DFT results

hexagonal NiCu in P63/mmc, neutral missing Ni atom, supercell of 36 atoms
functional: DFT-PBEsol
spin polarisation near the Fermi level: -20.48 %
largest spin moment on one atom: 0.338 μB

monoclinic Y2ScIn3Se6 in C2/m, Cd at the In position (site 2 of 2), on 1 of 12 sublattice sites
functional: DFT-HSE06
remark: doubtful
net spin moment of the cell: 1 μB

monoclinic YHf2Zr3N6 in C2/m
functional: SevenNet-l3i5 (machine-learned potential)
formation energy: -1.73 eV per atom

Ba2LuWO6 in Fm-3m, Sr substituting for Lu, 1 in 4
functional: DFT-r2SCAN
substitution energy: 1.88 eV